Simulation summary

InGaZnO$_4$ (amorphous), O atom (bonded to 1 Ga and 2 Zn; 3.44 Å from the defect) at an O vacancy holding two H (charge 0; as two H on metals; the missing O was bonded to 1 Ga and 2 Zn; nearest metals Zn at 1.5 Å, Zn at 2.7 Å, Zn at 2.8 Å, Zn at 3.5 Å and Ga at 3.5 Å)
functional: LAK on r2SCAN geometries
remark: such values missed their lab check; a learned potential made the glass; the structure isn't a minimum in HSE06; includes a lasting rearrangement of the glass
C_Q(¹⁷O): 4.06 MHz

amorphous oxide of Ga and Zn in the atomic ratio 1:1, O atom (bonded to 1 Ga and 3 Zn at 1.90 to 2.24 Å), defect-free, quenched sample 2
functional: r2SCAN with semicore states
remark: such values missed their lab check; a learned potential made the glass
C_Q(¹⁷O): 3.34 MHz